amorphous InGaZnO4 (cooled at 270 K/ps), O atom (bonded to 2 In and 1 Zn; 2.80 Å from the defect) at an O vacancy holding one H (charge -1; as H on metal; the missing O was bonded to 1 In, 1 Ga and 2 Zn; nearest metals Ga at 1.9 Å, Zn at 2.4 Å, Zn at 2.5 Å, In at 2.9 Å and Ga at 3.4 Å) | r²SCAN (remark: not checked against measurements; a learned potential made the glass; it may ionize in a larger cell; metals trap two of the electrons, and in HSE06 such forms are almost never as stable as charge +1; without the cell's charged background, about 0.2 eV higher per unit of positive charge; with the core hole its sign may differ) | O 1s XPS binding energy shift (initial-state approximation) referenced to the mean of all O sites in the defect-free film: -0.59 eV | O 1s binding energy shift without final-state effects, relative to the same atom in the absence of the defect: 0.08 eV